{"compound": "Ag2HgSiTe4", "space_group": "I-42m", "method": "r2SCAN+rVV10", "percent a-axis strain at 1% volumetric strain": 0.34, "% change in c per 1% change in cell volume": 0.32}
{"compound": "monoclinic Ag2CO3", "method": "DFT (r2SCAN)", "percent a-axis strain at 1% volumetric strain": 0.66, "axial strain ε_b (%) at a volume strain of 1%": 0.13, "% change in c per 1% change in cell volume": 0.26}
{"compound": "CoNi7", "space_group": "P-6m2", "method": "DFT (r2SCAN)", "percent a-axis strain at 1% volumetric strain": 0.32, "% change in c per 1% change in cell volume": 0.36}
{"compound": "NbMnGe", "space_group": "P-62m", "method": "DFT (r2SCAN)", "percent a-axis strain at 1% volumetric strain": 0.34, "% change in c per 1% change in cell volume": 0.33}
{"compound": "YCuS2", "space_group": "Pnma", "method": "DFT (r2SCAN)", "percent a-axis strain at 1% volumetric strain": 0.40, "axial strain ε_b (%) at a volume strain of 1%": 0.34, "% change in c per 1% change in cell volume": 0.26}
{"compound": "AgCO2", "space_group": "P2_1/c", "method": "DFT (r2SCAN)", "percent a-axis strain at 1% volumetric strain": 1.07, "axial strain ε_b (%) at a volume strain of 1%": -0.29, "% change in c per 1% change in cell volume": 0.37}
{"compound": "RhSn2", "space_group": "I4/mcm", "method": "DFT (r2SCAN)", "percent a-axis strain at 1% volumetric strain": 0.31, "% change in c per 1% change in cell volume": 0.38}
{"compound": "chalcopyrite CdSiAs2", "method": "DFT (r2SCAN)", "percent a-axis strain at 1% volumetric strain": 0.30, "% change in c per 1% change in cell volume": 0.40}
{"compound": "rhombohedral Mn5Al8", "method": "DFT (r2SCAN)", "percent a-axis strain at 1% volumetric strain": 0.33, "% change in c per 1% change in cell volume": 0.35}
{"compound": "D019 WCo3", "method": "DFT (r2SCAN)", "percent a-axis strain at 1% volumetric strain": 0.32, "% change in c per 1% change in cell volume": 0.35}
{"compound": "SiTe", "space_group": "Cmc2_1", "method": "r2SCAN+rVV10", "percent a-axis strain at 1% volumetric strain": 0.05, "axial strain ε_b (%) at a volume strain of 1%": 0.77, "% change in c per 1% change in cell volume": 0.18}
{"compound": "Zn3Ti2O7", "space_group": "Cmc2_1", "method": "DFT (r2SCAN)", "percent a-axis strain at 1% volumetric strain": 0.23, "axial strain ε_b (%) at a volume strain of 1%": 0.41, "% change in c per 1% change in cell volume": 0.36}
{"compound": "Na2S4O6·2H2O", "space_group": "C2", "method": "DFT (r2SCAN)", "percent a-axis strain at 1% volumetric strain": 0.65, "axial strain ε_b (%) at a volume strain of 1%": 0.24, "% change in c per 1% change in cell volume": -0.01}
{"compound": "Ni4Pt", "space_group": "I4/m", "method": "DFT (r2SCAN)", "remark": "In frozen waves, with the same functional and other k-points, the mode nearest to the one at 147 cm⁻¹ lies at 158, so that frequency is doubtful", "percent a-axis strain at 1% volumetric strain": 0.33, "% change in c per 1% change in cell volume": 0.33}
{"compound": "hexagonal Mn5Si3", "space_group": "P6_3/mcm", "method": "DFT (r2SCAN)", "percent a-axis strain at 1% volumetric strain": 0.32, "% change in c per 1% change in cell volume": 0.36}
{"compound": "CaCuIn2", "space_group": "Cmcm", "method": "DFT (r2SCAN)", "percent a-axis strain at 1% volumetric strain": 0.22, "axial strain ε_b (%) at a volume strain of 1%": 0.45, "% change in c per 1% change in cell volume": 0.33}
{"compound": "AgMgGaSe3", "space_group": "Cm", "method": "r2SCAN+rVV10", "percent a-axis strain at 1% volumetric strain": 0.34, "axial strain ε_b (%) at a volume strain of 1%": 0.41, "% change in c per 1% change in cell volume": 0.26}
{"compound": "BaCd2Ge2", "space_group": "I4/mmm", "method": "DFT (r2SCAN)", "percent a-axis strain at 1% volumetric strain": 0.32, "% change in c per 1% change in cell volume": 0.36}
{"compound": "CaNi4O8", "space_group": "R-3m", "method": "r2SCAN+U", "percent a-axis strain at 1% volumetric strain": 0.20, "% change in c per 1% change in cell volume": 0.60}
{"compound": "Mg6Sn2Si", "space_group": "Immm", "method": "DFT (r2SCAN)", "percent a-axis strain at 1% volumetric strain": 0.34, "axial strain ε_b (%) at a volume strain of 1%": 0.32, "% change in c per 1% change in cell volume": 0.33}
{"compound": "TiGeSi", "space_group": "C2/c", "method": "DFT (r2SCAN)", "percent a-axis strain at 1% volumetric strain": 0.35, "axial strain ε_b (%) at a volume strain of 1%": 0.42, "% change in c per 1% change in cell volume": 0.25}
{"compound": "white tin (Sn)", "method": "DFT (r2SCAN)", "percent a-axis strain at 1% volumetric strain": 0.34, "% change in c per 1% change in cell volume": 0.33}
{"compound": "MoNiP8", "space_group": "P-31c", "method": "DFT (r2SCAN)", "percent a-axis strain at 1% volumetric strain": 0.34, "% change in c per 1% change in cell volume": 0.32}
{"compound": "ZrTaC2", "space_group": "R-3m", "method": "DFT (r2SCAN)", "percent a-axis strain at 1% volumetric strain": 0.34, "% change in c per 1% change in cell volume": 0.33}
{"compound": "4H-BaRuO3", "space_group": "P6_3/mmc", "method": "DFT (r2SCAN)", "percent a-axis strain at 1% volumetric strain": 0.30, "% change in c per 1% change in cell volume": 0.40}
{"compound": "FeB2", "space_group": "Pnma", "method": "DFT (r2SCAN)", "percent a-axis strain at 1% volumetric strain": 0.34, "axial strain ε_b (%) at a volume strain of 1%": 0.27, "% change in c per 1% change in cell volume": 0.38}
{"compound": "WRu7", "space_group": "P-6m2", "method": "DFT (r2SCAN)", "percent a-axis strain at 1% volumetric strain": 0.35, "% change in c per 1% change in cell volume": 0.30}
{"compound": "Ta3Co5B2", "space_group": "P4/mbm", "method": "DFT (r2SCAN)", "percent a-axis strain at 1% volumetric strain": 0.35, "% change in c per 1% change in cell volume": 0.30}
{"compound": "ScGe", "space_group": "Cmcm", "method": "DFT (r2SCAN)", "percent a-axis strain at 1% volumetric strain": 0.32, "axial strain ε_b (%) at a volume strain of 1%": 0.34, "% change in c per 1% change in cell volume": 0.34}
{"compound": "Ti3TaC4", "space_group": "Cmmm", "method": "DFT (r2SCAN)", "percent a-axis strain at 1% volumetric strain": 0.33, "axial strain ε_b (%) at a volume strain of 1%": 0.34, "% change in c per 1% change in cell volume": 0.33}
{"compound": "Ca4PtO6", "space_group": "R-3c", "method": "DFT (r2SCAN)", "percent a-axis strain at 1% volumetric strain": 0.39, "% change in c per 1% change in cell volume": 0.21}
{"compound": "NdAuGe", "space_group": "P63mc", "method": "DFT (r2SCAN)", "percent a-axis strain at 1% volumetric strain": 0.15, "% change in c per 1% change in cell volume": 0.70}